Simulation summary

The etch step (*O)3Si(CF3) + HF(g) → (*O)2SiF(CF3) + *OH (HF breaking the Si-O back bond) on α-cristobalite SiO2(101) slab terminated by 4.9 single Si–OH groups per nm² of surface (1.63 nm² cell) was studied in transition-state theory on r2SCAN+rVV10 (remark: this method missed its lab check on barriers), where its log10 of the rate of passage through the TS in s⁻¹ per free site from the gas-phase reactant at 1 Torr and 25 °C equals -12.0, its log10 of the rate of passage through the TS in s⁻¹ per free site from the gas-phase reactant at 1 Torr and 250 °C equals -5.9, its log10 of the rate of passage through the TS in s⁻¹ per free site from the gas-phase reactant at 1 Torr and 600 °C equals -2.5, its log10 k (k in s⁻¹, reaction from the adsorbed state, 25 °C) equals -10.3, its log10 k (k in s⁻¹, reaction from the adsorbed state, 250 °C) equals -0.7 and its log10 k (k in s⁻¹, reaction from the adsorbed state, 600 °C) equals 4.4.
Within r2SCAN+rVV10, a shorted capacitor of polar (Pca21) Hf0.5Zr0.5O2 (001) between Mo(110) electrodes (8 cation planes thick, ordered alloy, at +2% biaxial strain, bcc Mo strained to fit the film, abrupt single-domain model, polarization counted from cubic fluorite, planes counted from the interface that the polarization points away from) (remark: not checked against measurements) is found to have a N(E_F) in cation plane 7 of 0.012 per eV per cation and a N(E_F) in cation plane 8 of 0.19 per eV per cation.
adsorbed AlH(CH2CHCH2) on Al/Rh-terminated RhAl(110) was studied in rev-vdW-DF2, where its shortest Al-Rh distance (adsorbate Al, surface Rh) equals 2.40 Å, its minimum Al-Al bond length between adsorbate and surface equals 2.91 Å, its shortest H-Rh distance (adsorbate H, surface Rh) equals 1.65 Å, its max. Al-C bond length (adsorbate) equals 2.52 Å, its longest C–C bond in the adsorbed species equals 1.48 Å and its d_Al–H of the adsorbed species equals 2.02 Å.
An O atom (bonded to 3 In and 1 Zn; to 2 In and 1 Zn without the defect; 3.79 Å from the defect) at interstitial H (charge -1; as a hydroxyl; nearest metals Zn at 2.4 Å, Ga at 2.4 Å, Ga at 2.8 Å, Ga at 3.4 Å and Ga at 3.6 Å) in amorphous InGaZnO4 quenched at 270 K/ps was studied in DFT (r2SCAN) (remark: such values missed their lab check; a learned potential made the glass; metals trap two of the electrons, and in HSE06 such forms are almost never as stable as charge +1; includes a lasting rearrangement of the glass), where its oxygen-17 quadrupolar coupling C_Q equals -1.02 MHz and its electric-field-gradient (EFG) asymmetry η equals 0.08.
Within LDA on r2SCAN+rVV10 geometries, a missing N atom at the 180° domain boundary on (21-30) in wurtzite-phase AlN (an IDB* with a kink every 2½ cells, whose step moves those kinks, at +2% biaxial strain across the polar axis, charge +1, one defect per 82 Å² of wall) (remark: not checked against measurements; uncorrected for its images' field, which can attract the wall) is found to have an E_b (wall step through the defect, easier direction) of 0.435 eV, an activation energy of the single wall step that crosses the defect, taken in the harder direction of 0.436 eV, an overall activation energy for the domain wall to cross the defect, easier direction of 0.958 eV and an overall DW propagation barrier across the defect site (harder direction) of 0.981 eV.
Within optB86b-vdW on r2SCAN geometries, W migration by the vacancy mechanism in Ru [P63/mmc] (on Ru's site, paired with a vacancy of Ru) (remark: not checked against measurements) is found to have a 3D migration barrier of 2.28 eV, an E_saddle,max (solute hops) − E_min (solute–vacancy pair) of 1.75 eV and an impurity–vacancy binding energy (positive if attractive) of 0.01 eV.
Within r2SCAN+rVV10, an MFM capacitor at V = 0 (film: Pca21 Hf0.5Zr0.5O2 (001), both electrodes: TiN (111) with Ti termination) (8 cation planes thick, ordered alloy, rock-salt TiN strained to fit the film, abrupt single-domain model, polarization counted from cubic fluorite, polarized from bottom to top, with one O vacancy between cation planes 5 and 6 from the bottom, on a site that is fourfold in the bulk, one per 79 Å², neutral cell, planes counted from the interface that the polarization points away from) (remark: not checked against measurements; the film became distorted at an interface) is found to have a Fermi-level-referenced band shift from the defect at cation plane 1 of -0.01 eV, a Fermi-level-referenced band shift from the defect at cation plane 2 of -0.02 eV, a Fermi-level-referenced band shift from the defect at cation plane 3 of -0.01 eV, a Fermi-level-referenced band shift from the defect at cation plane 4 of -0.01 eV, a Fermi-level-referenced band shift from the defect at cation plane 5 of 0.09 eV and a Fermi-level-referenced band shift from the defect at cation plane 6 of 0.09 eV.
the Au adatom defect in free-standing monolayer WTe2 (2H phase) was studied in rev-vdW-DF2 (remark: not checked against measurements), where its binding energy of the free neutral atom to the sheet (positive if bound) equals 1.20 eV.
Within DFT-PBEsol, Hf0.5Zr0.5O2:B (Pca2₁, 12.5% cation-site substitution, 3.12% of O sites vacant for charge balance) (stress-free, one quasi-random Hf14Zr14B4O62 cell, single domain, axis 1 the long one and 3 along the polarization as counted from fluorite) (remark: not checked against measurements) is found to have a piezoelectric strain coefficient d33 of -1.6 pm/V, a piezoelectric strain coefficient d31 of -3.4 pm/V, a piezoelectric strain coefficient d32 of -1.0 pm/V, a piezoelectric strain coefficient d15 of -3.4 pm/V, a piezoelectric strain coefficient d24 of 5.4 pm/V and a d33,f of a substrate-clamped film along the c axis of -2.84 pm/V.
Within HSE06 on r2SCAN geometries, an O atom (bonded to 4 In; 3.48 Å from the defect) at an O vacancy (charge +2; the missing O was bonded to 3 In and 1 Zn; nearest metals In at 2.1 Å, Zn at 2.5 Å, In at 2.6 Å, In at 2.6 Å and In at 3.5 Å) in amorphous In-Zn-O with In:Zn = 1:1 (remark: such values missed their lab check; a learned potential made the glass; includes a lasting rearrangement of the glass) is found to have an oxygen-17 quadrupolar coupling C_Q of 2.01 MHz.
F adatom overlayer on W(110) (1.14 nm² cell) was studied in rev-vdW-DF2, where its work function at an adsorbate density of 7.9 nm⁻² equals 5.60 eV, its average net Bader charge on each adsorbate at 7.9 nm^-2 equals -0.69 e, its work function at an adsorbate density of 10.5 nm⁻² equals 5.83 eV, its average net Bader charge on each adsorbate at 10.5 nm^-2 equals -0.67 e, its work function at an adsorbate density of 14.1 nm⁻² equals 6.27 eV and its average net Bader charge on each adsorbate at 14.1 nm^-2 equals -0.65 e.
Within LAK on r2SCAN geometries, a Ga atom (neighbours O at 1.87, 1.88, 1.90, 1.96 and 2.12 Å; nearest metal Ga at 2.93 Å; 2.51 Å from the defect) at interstitial H (charge 0; as H on metal; nearest metals Ga at 2.1 Å, Ga at 2.5 Å, In at 2.5 Å, Ga at 2.6 Å and Ga at 3.1 Å) in amorphous In-Ga oxide (In:Ga = 1:2) (remark: a learned potential made the glass; the isotropic part lacks core polarization; this form is never the stable one in HSE06) is found to have an isotropic hyperfine parameter for ⁶⁹Ga of -37.1 MHz, a ⁶⁹Ga principal HFCC (smallest in magnitude) of -35.9 MHz, a ⁶⁹Ga hyperfine principal value (intermediate in magnitude) of -37.1 MHz and a principal ⁶⁹Ga hyperfine coupling constant of largest magnitude of -38.2 MHz.
dissociative electron ionisation of an isolated Si(NH2)3 molecule into Si(NH2)2⁺, neutral NH2 and 2 outgoing electrons was studied in PBE0-D3(BJ)//ωB97X-D3(BJ) (remark: not checked against measurements), where its E_th (thermochemical, 0 K) equals 10.56 eV.
Within r2SCAN-D4//ωB97X-D3(BJ), the reactant complex of the gas-phase oxidative addition Ru(C2H5)Cp(CO) + HCl → RuH(C2H5)CpCl(CO) (singlet) (remark: not checked against measurements) is found to have a ΔH_298 with respect to the isolated reactants of -30.5 kJ/mol.
Within hybrid DFT (HSE06), an N vacancy near the interface of pseudomorphic Al0.25Ga0.75N on GaN(0001) (3.5 Å into the Al0.25Ga0.75N from interface 1, the Ga face, (0001), of GaN against Al0.25Ga0.75N, at a site bonded to 1 Al + 3 Ga) (remark: one site in one model; a metastable level; this method missed its lab check) is found to have an E(+3/+2) − E_V, with E_V of GaN of 0.72 eV, a distance below the GaN CBM of the Fermi level at which charge states +3 and +2 have equal formation energy of 2.49 eV, an E(+3/+2) − E_V, with E_V of Al0.25Ga0.75N of 0.90 eV, a distance below the Al0.25Ga0.75N CBM of the Fermi level at which charge states +3 and +2 have equal formation energy of 2.81 eV, an E(+2/+1) − E_V, with E_V of GaN of 0.50 eV and a distance below the GaN CBM of the Fermi level at which charge states +2 and +1 have equal formation energy of 2.71 eV.
Within CCSD(T)//ωB97X-D3(BJ), the gas-phase dissociative ionization e⁻ + HfEtCl3 → HfCl3⁺ + C2H5 + 2 e⁻ (remark: not checked against measurements) is found to have an E_th (thermochemical, 0 K) of 10.96 eV.
polar orthorhombic (Pca21) ZrO2 with Sc on 6.25% of the cation sites and compensating vacancies on 1.56% of the O sites ((111) film at +2% biaxial strain, one quasi-random Zr30Sc2O63 cell, single domain, axis 1 the long one and 3 along the polarization as counted from fluorite) was studied in DFT (LDA) (remark: not checked against measurements), where its effective d33 of a film clamped by its substrate, along the film normal equals 2.01 pm/V.
The reaction Zr(NMe2)4 → ZrC8H24N4* (in which the surface's N-Si bond parts; Zr(NMe2)4 = tetrakis(dimethylamido)zirconium) on a-Si3N4 with 4.3 NH2/nm² and 4.3 NH/nm² (1.16 nm² cell) was studied in optB88-vdW//r2SCAN+rVV10 (remark: r2SCAN+rVV10 missed its lab check on barriers; its edge-sharing tetrahedra may be unusually reactive; one patch of a glass that a learned potential made; the slab has a lower form), where its E_a from the adsorbed state equals 1.27 eV and its ΔE‡ relative to the separated reactants equals -0.05 eV.
Within HSE06 ΔSCF on r2SCAN geometries, interstitial N next to interstitial N in wurtzite GaN [P63mc] (charge 0, atom: N with 2 N at 1.24 to 1.36 Å and 1 Ga at 1.89 Å, part of the defect) (remark: such values missed their lab check) is found to have a change in nitrogen 1s binding energy from its perfect-crystal value of 3.73 eV.
Within HSE06+rVV10 on r2SCAN+rVV10 geometries, isolated V atom on a suspended pristine 1H-WS2 monolayer (remark: the same calculation in r2SCAN+rVV10 missed its lab check) is found to have a transition-state energy for penetration relative to the free atom of 1.73 eV.
The reaction Si-O + H2 → Si-H + H-O of one molecule with one Si-O bond in porous organosilicate glass (SiCOH) with two methyl groups to three Si (modelled as Si27C18O45H54) (at one 1.62 Å bond picked as typical, with the attacked Si bonded to 3 O and 1 C, and the leaving O to 2 Si at an angle of 139° to the bond, at the transition state) was studied in r2SCAN+rVV10 (remark: the glass is a bond-switching model), where its Bader charge on the attacked Si atom equals 3.07 e, its partial charge (Bader) on the leaving O equals -1.54 e, its q_Bader(attacking H of the molecule) equals -0.64 e and its Bader charge on the transferred H atom equals 0.60 e.
Within ωB97M-V//ωB97X-D3(BJ), the gas-phase dissociation Se(iPr)Cl → SeCl + iPr (remark: not checked against measurements) is found to have a bond dissociation energy at 0 K of 2.52 eV.
HBr/C54-TiSi2(111) (Si-terminated, Si precoverage 18.4 nm⁻²) (1.36 nm² cell) was studied in optB88-vdW//rev-vdW-DF2 (remark: the same calculation in rev-vdW-DF2 missed its lab check on clean surfaces; the surface itself rearranges; the layer rearranges into a lower form than its reference; an adsorbed state may be short-lived; the layer is metastable), where its adsorption energy ΔE_ads (exothermic negative) equals -1.00 eV and its adsorption energy difference from the bare surface (positive if weaker) equals -0.71 eV.
Within HSE06 on r2SCAN geometries, an O atom (bonded to 3 In and 1 Ga; 2.87 Å from the defect) at an O vacancy holding one H (charge +1; as H on metal; the missing O was bonded to 2 In and 1 Ga; nearest metals Ga at 2.0 Å, In at 2.4 Å, In at 2.7 Å, In at 3.1 Å and In at 3.3 Å) in amorphous InGaZnO_x (In/Ga/Zn molar ratio 10/1/1) (remark: such values missed their lab check; a learned potential made the glass) is found to have an oxygen-17 quadrupolar coupling C_Q of -2.43 MHz.